Q: What does TASK give for monoclinic Cu$_{2}$GeS$_{3}$?
A: The theoretical difference between the minimum direct gap and the fundamental gap with the TASK functional is 0.00 eV.

Q: What does r²SCAN+D4 give for ZnAl$_{2}$ [P$\bar{3}$m1]?
A: The enthalpy of formation is 0.03 eV per atom.

Q: What does r²SCAN, for the best-conducting or the mean polarisation give for Mg$_{2}$ZrSn [P4/nmm]?
A: The lowest plasmon energy ħω_p (highest-conductivity or averaged polarization) is 13.81 eV.

Q: What does r2SCAN give for Mg2Ti5C3 [R-3m]?
A: The net spin moment is 0.00 μB per atom.